First-principles data

We ran revTPSS on PtNiSe4 (C2/m) (on the lattice of PtNiS4) and found that its DOS within ~0.2 eV of EF is 0.442 states/eV per atom. We ran DFT (PBEsol) on In4NPSb2 (I-4) and found that its bulk modulus B is 63 GPa.